We ran transition-state theory on rev-vdW-DF2//r2SCAN+rVV10 on the etch step (*Si)2(*SiH)Si(OH) + H2O(g) → (*Si)2Si(OH)2 + *SiH2 (H2O breaking the Si-Si dimer bond) on Si(100)-(2×1), with one H on each dimer atom (1.18 nm² cell) (remark: r2SCAN+rVV10 missed its lab check on barriers) and found that its base-10 logarithm of the forward rate per unoccupied site in s⁻¹, from the gas at 1 Torr, 25 °C is -13.1, its base-10 logarithm of the forward rate per unoccupied site in s⁻¹, from the gas at 1 Torr, 250 °C is -6.5, its base-10 logarithm of the forward rate per unoccupied site in s⁻¹, from the gas at 1 Torr, 600 °C is -2.9, its log10 of the unimolecular rate constant in s⁻¹ at 25 °C, adsorbed state to transition state is -9.1, its log10 of the unimolecular rate constant in s⁻¹ at 250 °C, adsorbed state to transition state is -0.1 and its log10 of the unimolecular rate constant in s⁻¹ at 600 °C, adsorbed state to transition state is 4.7.